Computed values

According to Boltzmann equation in r2SCAN, HgMgTe2 (I-42d) (temperature: 300) has a mean lattice thermal conductivity at 300 K by the Boltzmann equation in r2SCAN of 0.79 W/(m K), a lattice thermal conductivity in its worst direction at 300 K by the Boltzmann equation in r2SCAN of 0.79 W/(m K), a ratio of the best direction's lattice thermal conductivity to the worst's at 300 K by the Boltzmann equation in r2SCAN of 1.01, a mean width of the phonons, as a share of their frequency, in r2SCAN at 300 K of 4.4 % and a share of the lattice thermal conductivity that is tunnelling between modes in r2SCAN at 300 K of 10.43 %. At the r²SCAN level, Ti5Ge2C3 (R-3m) shows a volume of 12.7 Å³/atom. According to Meep, on r2SCAN, In5Ir2Ba (Immm) has a wire-grid extinction ratio at 193 nm of 16.2 dB and a wire-grid transmittance at 193 nm of 28 %. According to GGA-PBEsol, GaHfCu2(10-10) surface (P63/mmc) has a work function of 4.68 eV. According to r²SCAN, ZnNi4Ti3 (R-3m) has a root-mean-square Fermi velocity of 2.40 10⁵ m/s, a plasma frequency along a of 3.09 eV, a plasma frequency along b of 3.09 eV and a plasma frequency along c of 2.71 eV. According to strained cells' stresses (r2SCAN), AlGaN2 (Pna21) (temperature: 600, bands: hse06, carriers: holes, doping: 19) has a longitudinal modulus, as AMSET was given it of 368 GPa. At the r²SCAN level, Cu3CoMg4 (Pmm2) shows a density of 4.57 g/cm³, an energy above competing phases of 153 meV/atom, a cohesive energy of 2.84 eV/atom and a states at Fermi level of 0.35 per eV per atom. According to the bands' velocities (r2SCAN, with PBEsol's spin-orbit correction), Sn2Pd2Mg (P-3m1) (spin-orbit: if heavy) has a plasma energy in r2SCAN, with any correction for spin-orbit coupling of 4.76 eV. According to r2SCAN+rVV10, the (01-12) surface of Hg3In4S (R-3m) has a work function of 4.06 eV. According to r²SCAN, aragonite CaCO3(211) surface has a surface energy of 0.60 J/m2. In the lab, CaCO3 (R-3c) shows a surface energy of 0.23 J/m² (single crystal, solid-vapour). According to Meep, on r2SCAN with the gap of HSE06, SnAs4S7 (P-3m1) has a wire-grid extinction ratio at 193 nm of 9.3 dB and a wire-grid transmittance at 193 nm of 25 %. At the linear response in r2SCAN level, Ti7ZrN8 (Fm-3m) shows an electron-phonon coupling λ of 0.81.